## MnAg2 [Pnma]
MACE-MPA-0 (machine-learned potential) results
remark: without LO-TO splitting
top optical phonon: 179 cm⁻¹

## CoRuNi16 [C2/m]
MACE-MPA-0 (machine-learned potential) results
remark: without LO-TO splitting
top optical phonon: 270 cm⁻¹